Calculated properties

| Formula | Theory | Interatomic distance R(Pt-I) of the newly created bond in the first product [angstrom] | Mayer bond order of the first product's new platinum–iodine bond | Hirshfeld charge of Pt in the first product [e] | r(H–C) for the bond formed in the second product [angstrom] | MBO(H–C) for the new bond in the second product |
|---|---|---|---|---|---|---|
| gas-phase protolysis Pt(MeCp)(CH3)3 + HI → Pt(MeCp)(CH3)2I + CH4 | ωB97X-D3(BJ) | 2.59 | 0.82 | 0.45 | 1.10 | 1.00 |